Calculated properties

Cs₂PdSe₂ in Ibam by r2SCAN+rVV10 => highest zone-centre vibrational wavenumber excluding the longitudinal-optical (LO) shift 183 cm-1
NiAsP7 in C2/m by r2SCAN+rVV10 => volume 18 Å³ per atom
Mg₂AlSbTe₂ in Imm2 by r2SCAN, static, by perturbation theory => powder-averaged static SHG coefficient 21.43 pm/V, maximum static SHG coefficient for parallel polarizations 31.34 pm/V
Ba₇Ho₂Ti₇O₂₄ in R3 by r2SCAN meta-GGA => volume 13 Å³ per atom
half-Heusler LiCdP by PBEsol, quasi-harmonic to first order => average linear thermal expansion coefficient at 300 K (PBEsol) 15.7 ppm/K, average αL (PBEsol, 300–1000 K) 17.0 ppm/K, average Grüneisen parameter at 300 K (PBEsol) 1.35, PBEsol thermal pressure coefficient at 300 K 2.75 MPa/K
Mg3Cd3O2 in P-3m1 by r2SCAN meta-GGA => net magnetization 0.0 μ_B/atom
InBr in Cmcm by r2SCAN+rVV10 => theoretical density 5.20 g/cc, energy relative to the most stable decomposition products -19 meV per atom, crystal binding energy relative to isolated atoms 2.81 eV atom⁻¹; vs experiment: density = 4.96 g/cm³ (orthorhombic)
NbSe₂I₂ in C2/m by r2SCAN+rVV10 => volume 30 Å³ per atom
RbNaTe in P4/nmm by r2SCAN+rVV10 => net magnetization 0.0 μ_B/atom
NbS₂Cl₂ in C2/m by r2SCAN+rVV10 => theoretical density 3.50 g/cc, energy relative to the most stable decomposition products -52 meV per atom, crystal binding energy relative to isolated atoms 4.39 eV atom⁻¹; vs experiment: density = 3.45 g/cm³ (monoclinic, X-ray density)
Na₂SrZnSb₂ in Pmn2₁ by r2SCAN meta-GGA => volume 29 Å³ per atom
Th₃CoBe₂Al₃ in P6̄2m by r2SCAN meta-GGA => net magnetization 0.0 μ_B/atom